Q: What does r2SCAN+rVV10 give for a free-standing (001) slab of polar orthorhombic (Pca21) HfO2 with 6 cation layers (polar axis c, bare, faces named by its polarization as cut) (remark: not checked against measurements; the film left that phase as it relaxed, and what it became depends on the search)?
A: The average metal–oxygen bond distance for O bonded to 2 cations at the positively poled surface is 2.03 Å, the average Bader charge of 2-fold coordinated O on the positive polar surface is -1.28 e, the average metal–oxygen bond distance for O bonded to 3 cations at the positively poled surface is 2.04 Å, the average Bader charge of 3-fold coordinated O on the positive polar surface is -1.27 e, the average metal–oxygen bond distance for O bonded to 4 cations at the positively poled surface is 2.23 Å and the average Bader charge of 4-fold coordinated O on the positive polar surface is -1.36 e.